In on Zn's site next to a vacancy of Zn in wurtzite ZnO [P63mc] (charge 0, spin 1/2, about C1 symmetry, nucleus: Zn with 4 O at 1.94 to 2.00 Å, 2.0 Å from the atom with the most spin) was studied in PBEsol on HSE06 geometries (remark: the isotropic part lacks core polarization), where its isotropic hyperfine coupling constant of ⁶⁷Zn equals -13.8 MHz and its ⁶⁷Zn anisotropic hyperfine constant b (A∥ = a + 2b) equals -2.03 MHz.
Si on Ga's site next to interstitial F in InGaZnO4 [P2/m] (Ga and Zn ordered in rows, charge +1, spin 1/2, about C1 symmetry, nucleus: Zn with 5 O at 1.95 to 2.17 Å, 2.0 Å from the atom with the most spin) was studied in PBEsol on HSE06 geometries (remark: a lower, rearranged state exists; the isotropic part lacks core polarization), where its isotropic hyperfine coupling constant of ⁶⁷Zn equals -16.2 MHz and its ⁶⁷Zn anisotropic hyperfine constant b (A∥ = a + 2b) equals 1.31 MHz.